Computed values

[r²SCAN+rVV10] Cl3CsLi2 (Pbcn): net moment = 0.00 μB per atom
[r²SCAN+rVV10] La3Sb3ScTe2 (P63/mcm): volume = 29.1 Å³ per atom
[r²SCAN+rVV10] Co2TaTe2 (Pnma): mean plasma frequency within the layers = 3.95 eV
[r²SCAN] SrMg4Si (Cmcm): net moment = 0.00 μB per atom
[r²SCAN+rVV10] Br4CaTe2Y2 (C2/m): net moment = 0.00 μB per atom
[HSE06+D3] GaIn3Te4 (P3m1): calculated band gap = 0.64 eV
[r²SCAN] CaCoH5Th (I4mm): calculated band gap = 0.05 eV
[HSE] AlF6Tl3 (Fm-3m) (remark: without LO-TO splitting): top optical phonon = 544 cm⁻¹